r2SCAN+rVV10 run on shorted ferroelectric capacitor whose RuO₂(110) electrodes meet the P4mm BaTiO₃(001) film with their O planes, 11 cation planes thick, ending in TiO2, rutile RuO2 strained to fit the film, abrupt single-domain model, at the interface that the polarization points toward (remark: not checked against measurements) finished: area-normalised count of contacts from film titanium to electrode ruthenium = 15.3 per nm², shortest distance from a film titanium atom to an electrode ruthenium atom = 2.99 Å, average Ti–Ru contact length (Ti in the film, Ru in the electrode) = 3.31 Å